Simulation summary

crystal	system	method	remark	polymorph energy of the bulk from which the slab was cut, measured from the monoclinic (P21/c) bulk [meV per cation]
a free-standing (110) film of 8 cation layers cut from cubic (Fm-3m) ZrO2	with 3 H2O taken up on each face per 36 Å² cell	PBEsol on r2SCAN+rVV10 geometries	not checked against measurements	143.3
a free-standing (001) film of 5 cation layers cut from polar orthorhombic (Pca21) HfO2	polar axis c, bare, faces named by its polarization as cut	LDA on r2SCAN+rVV10 geometries	not checked against measurements	48.6
Pca2_1 Hf0.5Zr0.5O2 (001) slab in vacuum (6 cation layers)	c is the polar axis, cation planes alternate between Hf and Zr, added ion pairs (H⁺ on the negative surface, OH⁻ on the positive), 1 per 1×2 cell of 53 Å²	r2SCAN+rVV10	not checked against measurements	39.3